{"formula": "(101)-oriented α-cristobalite SiO2 with 4.9 single surface silanol groups per square nanometer", "case": "etch step (*CH2)SiF(CH3)2 + HF(g) + H2O(g) → *CH3 + H2O(g) + SiF2(CH3)2(g) (HF breaking the last Si-C back bond, with H2O as the proton's relay), in-plane cell area of 1.63 nm²", "xc": "rev-vdW-DF2//r²SCAN+rVV10", "remark": "r2SCAN+rVV10 missed its lab check on barriers", "activation barrier (from the adsorbed state) [eV]": 1.92, "transition-state energy (relative to the separated reactants) [eV]": 0.65, "reverse barrier (from the adsorbed products) [eV]": 2.70}
{"formula": "(2×1)-reconstructed Ge(100) surface with each dimer atom capped by a single F", "case": "etch step (*Ge)2(*GeF)GeF + Cl2(g) → (*Ge)2GeClF + *GeClF (Cl2 breaking the Ge-Ge dimer bond), in-plane cell area of 1.28 nm²", "xc": "RPBE//r²SCAN+rVV10", "remark": "r2SCAN+rVV10 missed its lab check on barriers; a lower path may exist; a state is metallic, and so sensitive to the k-mesh", "activation barrier (from the adsorbed state) [eV]": 1.02, "transition-state energy (relative to the separated reactants) [eV]": 1.16, "reverse barrier [eV]": 3.51, "overall barrier (largest rise from any state to a later one) [eV]": 1.16}